Computed values

The (010) surface of CdZn4S3Te2 (Imm2) (8.1 Å film) was studied in HISS+SOC, where its CBM depth below vacuum equals 3.43 eV.
Within SCAN+rVV10, the (11-20) facet of ordered InP0.75Sb0.25 (R3m) (8.5 Å thick film) is found to have a CBM depth below vacuum of 3.94 eV.
A neutral Ga vacancy (site 5 of 8) in a sheet of Ga4Te2SeS (32-atom cell) was studied in r²SCAN (remark: doubtful), where its CBM depth below vacuum equals 5.40 eV.
The (11-20) facet of ordered Cd0.5Hg0.5O (R-3m) (7.0 Å thick film) was studied in HSE, where its CBM depth below vacuum equals 3.94 eV.